Calculated properties

Formula; Space group; Functional; Spontaneous magnetization [T]; Spin polarization of the density of states at the Fermi level [%]
Br6 Cr1 Cu2; C2/c; r²SCAN+U+rVV10; 0.10; 100